Computed values

Co₅Ir [P-62m], Zn_Co (next to 9 Co and 3 Ir), 1 out of 30 / r2SCAN+rVV10 (remark: doubtful: it includes the strain energy of another functional's geometry) / substitutional energy: 0.0 eV
WMo3Ru4 [P-6m2], (11-20) surface, 6.9 Å film / vdW-DF3-opt1 / work function: 4.4 eV